DFT results

1. Zr5C4N (space group R-3m): isotropic Eliashberg theory in r2SCAN isotropic Migdal–Eliashberg critical temperature 0.4 K
2. Ti₄N₃ (space group C2/m): r2SCAN meta-GGA V/N 10.8 Å³ per atom
3. LiAl₂AsSe₂ (space group I4̄m2): r2SCAN+rVV10 B0 52 GPa
4. Li2PbSnBi5Sb (space group R3m): r2SCAN+rVV10 net magnetic moment μ 0.00 Bohr magnetons per atom
5. YAg₃Se₃ (space group P1): r2SCAN+rVV10 V/N 22.9 Å³ per atom
6. HgSe₄ (space group P3₁21), temperature: 600, bands: hse06, carriers: electrons, doping: 19: AMSET without the carriers' screening of phonons (r2SCAN's bands fitted to HSE06's, with spin-orbit coupling) AMSET-calculated electron mobility μe at 600 K 9 cm²/Vs, second-best-axis μn at 600 K computed with AMSET 8 cm²/Vs, ratio of POP to total scattering rate for electrons in the pristine crystal at T = 600 K 86 %, polar optical phonon scattering rate of electrons in the pure crystal at 600 K 141.8 per ps, AMSET-calculated mobility at 600 K for an electron concentration of 10¹⁹ cm⁻³ 8 cm²/Vs, σ (AMSET, ne = 10¹⁹ cm⁻³, T = 600 K) 13 S/cm
7. LaW₂Al₄ (space group I4/mmm): r2SCAN meta-GGA V/N 17.9 Å³ per atom
8. Cs2SnGeTe4 (space group P21/c): r2SCAN+rVV10 a-axis lattice thermal conductivity at 300 K (r2SCAN, phonon BTE) 0.20 W/m·K, b-axis lattice thermal conductivity at 300 K from the Boltzmann transport equation with r2SCAN 0.23 W/m·K, r2SCAN BTE lattice thermal conductivity along c at 300 K 0.24 W/m·K, phonon MFP at 50% of cumulative κL at 300 K from the Boltzmann transport equation with r2SCAN 7.9 nm, isotropic average of the lattice thermal conductivity tensor at 300 K without isotopic disorder (phonon Boltzmann equation, r2SCAN meta-GGA) 0.22 W/m·K, four-phonon scattering fraction for heat-carrying modes at 300 K from the Boltzmann transport equation with r2SCAN 16.9 %
9. LaTa₇O₁₉ (space group Pm): HSE06 hybrid DFT calculated band gap 3.82 eV
10. cubic diamond (C): r2SCAN+rVV10 ρ 3.54 g/cm^3, E_compound − E_competing phases 72 meV per atom, atomization energy per atom 7.64 eV/atom; vs lab value: density 3.52 g/cm³ (diamond, natural), cohesive energy 7.43 eV per atom (diamond, 0 K)
11. Y₂Sc₂Te₂Se₃S₂ (space group P1̄), (012̄) slab: r2SCAN meta-GGA surface energy σ 0.35 J/m²
12. GdB₃O₆ (space group P1̄): HSE06 hybrid DFT (remark: without LO-TO splitting) highest Γ-point phonon frequency 1551 cm^-1
13. monoclinic ZnMoO₄, (010) slab: r2SCAN meta-GGA surface energy σ 0.40 J/m²
14. Hf₃N₄H (space group P4mm): r2SCAN meta-GGA energy width ΔE of the transparent range above the lowest plasmon resonance 0.52 eV, energy width of the hyperbolic regime 0.00 eV, C* 20, lightness L* 39, redness (a*) 0.00, colour coordinate b* -20
15. Ge₂ON₂ (space group Cmc2₁): r2SCAN meta-GGA electron effective mass m* 0.33 m0
16. Ba3Dy2Ag2O5Te2 (space group Cmcm): HSE06 hybrid DFT (remark: 4f levels left out) calculated minimum direct energy gap 2.64 eV
17. Ta2VO6 (space group P42/mnm): r2SCAN meta-GGA calculated EP at the smallest direct gap 0.00 eV
18. ordered Mg₀.₅Hg₀.₅S (space group R3̄m), (011̄2) slab: r2SCAN meta-GGA surface energy σ 0.24 J/m²
19. HgAlSbTe (space group Pmm2): HSE06 with spin-orbit coupling Rashba character of the spin texture around the valence band maximum in HSE06 79 %
20. YRh3Bi2 (space group P6/mmm): rev-vdW-DF2 formation enthalpy -0.26 eV/atom
21. YZn₂Ga (space group Cmcm): r2SCAN meta-GGA B0 84 GPa
22. CsBiS2 (space group C2/c): r2SCAN meta-GGA net magnetic moment μ 0.00 Bohr magnetons per atom
23. Tl₅VO₅ (space group P2₁): r2SCAN+rVV10 modulus of rigidity 10 GPa, E-modulus 27 GPa
24. Co₃TiO₈ (space group P2₁/c): r2SCANh ρ 5.49 g/cm^3, E_compound − E_competing phases 150 meV per atom